formula & symmetry & method & result \\
\hline
tetragonal Zn$_{2}$SnSiAs$_{4}$ & I$\bar{4}$, #82 & r2SCAN & axial strain ε$_{a}$ (%) at a volume strain of 1% 0.34; percent change in lattice parameter c per 1% change in volume 0.32 \\
SrSc2Si3O10 & P21/m & r2SCAN & axial strain ε$_{a}$ (%) at a volume strain of 1% 0.29; axial strain ε$_{b}$ (%) at a volume strain of 1% 0.43; percent change in lattice parameter c per 1% change in volume 0.27 \\
Ba2Cu2TeSF2 & P4mm & r2SCAN & axial strain ε$_{a}$ (%) at a volume strain of 1% 0.28; percent change in lattice parameter c per 1% change in volume 0.43 \\
suredaite (PbSnS$_{3}$) & - & r2SCAN+rVV10 & axial strain ε$_{a}$ (%) at a volume strain of 1% 0.60; axial strain ε$_{b}$ (%) at a volume strain of 1% 0.13; percent change in lattice parameter c per 1% change in volume 0.27 \\
orthorhombic CsErZnSe$_{3}$ & Cmcm, #63 & r2SCAN+rVV10 & axial strain ε$_{a}$ (%) at a volume strain of 1% 0.23; axial strain ε$_{b}$ (%) at a volume strain of 1% 0.56; percent change in lattice parameter c per 1% change in volume 0.21 \\
rhombohedral Cr$_{2}$AlC & R$\bar{3}$m, #166 & r2SCAN & axial strain ε$_{a}$ (%) at a volume strain of 1% 0.34; percent change in lattice parameter c per 1% change in volume 0.32 \\
Li4TaNb3O12 & R3 & r2SCAN & axial strain ε$_{a}$ (%) at a volume strain of 1% 0.37; percent change in lattice parameter c per 1% change in volume 0.26 \\
NiAl2O4 & Imma & r2SCAN+U & axial strain ε$_{a}$ (%) at a volume strain of 1% 0.32; axial strain ε$_{b}$ (%) at a volume strain of 1% 0.23; percent change in lattice parameter c per 1% change in volume 0.45 \\